First-principles data

According to r²SCAN ΔSCF on r²SCAN+rVV10 geometries, a surface Hf atom (bonded to 3 O and 4 F, and to Cl of the adsorbate; 2.0 Å below the adsorbate-free surface's top heavy atom) beside intact adsorbed ZrCl4 on fluorinated m-HfO$_{2}$($\bar{1}$11) slab with 18.3 F atoms per nm² of surface (coverage 0.76 × 10¹⁴ cm⁻²) (remark: its lab check passed, but had no case like this; the surface is metastable, as it has a lower form; partly dissociated, with a bond stretched by over 18%; less sure, as electrons probably drifted into a level that the hole pulls down; less sure for a transition metal in a compound) has a Hf 4f7/2 CLS relative to the substrate component of 0.99 eV and a screening component of the substrate-referenced hafnium 4f7/2 binding-energy shift of 0.07 eV.